| compound | symmetry | system | method | strain energy [meV/atom] | average in-plane stress (tensile positive) [GPa] |
|---|---|---|---|---|---|
| reidite (ZrSiO4) | I41/a | +0.8% biaxial strain in the (001) plane | r2SCAN meta-GGA | 1.942 | 3.906 |
| Ni$_{3}$In$_{2}$Se$_{2}$ shandite | - | (11$\bar{2}$0) biaxial strain, ε$_{∥}$ = -2.25%, ε$_{⊥}$ = 0 | PET-OMAD-S (machine-learned potential) | 10.81 | -4.963 |